Q: What does r²SCAN+rVV10 give for Zr<sub>3</sub>P (zirconium phosphide) in No. 62 (partner: sapphire(0001))?
A: The work of adhesion to sapphire(0001) by r2SCAN+rVV10 is 2.28 J/m², the wetting ratio with sapphire(0001) by r2SCAN+rVV10 is 0.53 and the energy of the interface with sapphire(0001) by r2SCAN+rVV10 is 1.99 J/m².